YNiRu2B [P4/mmm] by r²SCAN => site-projected magnetic moment of Ni 0.15 Bohr magnetons, site-projected magnetic moment of Ru 0.18 Bohr magnetons
K2NaCu2Cl6 [C2/m] by r2SCAN+U+rVV10 => site-projected magnetic moment of Cu 0.30 Bohr magnetons
La4CuTe3 [P2/c] by r2SCAN+rVV10 => site-projected magnetic moment of Cu 0.05 Bohr magnetons
BaCdNiF6 [P-31c] by r2SCAN+U => site-projected magnetic moment of Ni 1.75 Bohr magnetons
K2NiCl2F2 [C2/m] by r2SCAN+U => site-projected magnetic moment of Ni 1.67 Bohr magnetons, site-projected magnetic moment of Cl 0.07 Bohr magnetons
Mg2ScCl6 [P-1] by r2SCAN+rVV10 => site-projected magnetic moment of Sc 0.59 Bohr magnetons
FeCoRhPt [I-4m2] by r²SCAN => site-projected magnetic moment of Fe 3.33 Bohr magnetons, site-projected magnetic moment of Co 2.25 Bohr magnetons, site-projected magnetic moment of Rh 0.83 Bohr magnetons, site-projected magnetic moment of Pt 0.43 Bohr magnetons
Fr2LiCrF6 [P-3m1] by r2SCAN+U => site-projected magnetic moment of Cr 2.40 Bohr magnetons
CaSc3Fe [Pm-3m] by r²SCAN => site-projected magnetic moment of Sc 0.17 Bohr magnetons, site-projected magnetic moment of Fe -1.12 Bohr magnetons
Mn3Ru [Cmcm] by r²SCAN => site-projected magnetic moment of Ru 0.30 Bohr magnetons
NaCaCuF6 [P-31c] by r²SCAN => site-projected magnetic moment of Cu 1.22 Bohr magnetons, site-projected magnetic moment of F 0.13 Bohr magnetons
FeIr3 [I4/mmm] by r²SCAN => site-projected magnetic moment of Fe 3.22 Bohr magnetons
MnPtGeO6 [P-31c] by r2SCAN+U => site-projected magnetic moment of Mn 2.77 Bohr magnetons, site-projected magnetic moment of Pt -0.03 Bohr magnetons
Ag2BiZnF8 [P2/m] by r²SCAN => site-projected magnetic moment of Ag 0.33 Bohr magnetons
CsRhNp2S4 [Cmcm] by r²SCAN => site-projected magnetic moment of Rh -0.30 Bohr magnetons, site-projected magnetic moment of Np 3.45 Bohr magnetons
WNi2Rh6 [C2/m] by r²SCAN => site-projected magnetic moment of W -0.07 Bohr magnetons, site-projected magnetic moment of Ni 0.41 Bohr magnetons
EuSn5I12 [C2/m] by r2SCAN+rVV10 => site-projected magnetic moment of Eu 6.92 Bohr magnetons
KMgCrTe3 [P21/m] by r2SCAN+rVV10 => site-projected magnetic moment of Cr 3.26 Bohr magnetons
TiPdP [P-62m] by r²SCAN => site-projected magnetic moment of Ti 0.47 Bohr magnetons
ScCo4Au [F-43m] by r²SCAN => site-projected magnetic moment of Sc -0.39 Bohr magnetons, site-projected magnetic moment of Co 1.87 Bohr magnetons
AmHf(BO3)2 [R-3c] by r²SCAN => site-projected magnetic moment of Am 6.34 Bohr magnetons
W2MoMnB4 [Pmm2] by r²SCAN => site-projected magnetic moment of Mo 0.04 Bohr magnetons, site-projected magnetic moment of Mn 2.52 Bohr magnetons
CoV3Sb2(PO4)6 [P1] by r2SCAN+U => site-projected magnetic moment of Co 2.56 Bohr magnetons
TiNi9Ga2 [P4/mmm] by r²SCAN => site-projected magnetic moment of Ti -0.10 Bohr magnetons
beta-TiFeH [Pmma] by r²SCAN => site-projected magnetic moment of Ti -0.50 Bohr magnetons, site-projected magnetic moment of Fe 1.61 Bohr magnetons
Ag3IrCl6F2 [C2/m] by r²SCAN => site-projected magnetic moment of Ir 0.41 Bohr magnetons, site-projected magnetic moment of F 0.14 Bohr magnetons
Na3Mn2ZrTe6 [C2/m] by r2SCAN+rVV10 => site-projected magnetic moment of Mn 4.33 Bohr magnetons, site-projected magnetic moment of Zr 0.11 Bohr magnetons
V3Co4Ga [P4/mmm] by r²SCAN => site-projected magnetic moment of Co 1.33 Bohr magnetons
La5FeRe3O16 [P-1] by r2SCAN+U => site-projected magnetic moment of Fe 3.43 Bohr magnetons
ordered Hf0.75Zr0.25Co [R-3m] by r²SCAN => site-projected magnetic moment of Zr -0.20 Bohr magnetons
LiSr2OsO6 [Fm-3m] by r²SCAN => site-projected magnetic moment of Os 0.44 Bohr magnetons, site-projected magnetic moment of O 0.03 Bohr magnetons
Fe4Ir2AlSi [P-4m2] by r²SCAN => site-projected magnetic moment of Ir 0.33 Bohr magnetons, site-projected magnetic moment of Al -0.06 Bohr magnetons, site-projected magnetic moment of Si -0.06 Bohr magnetons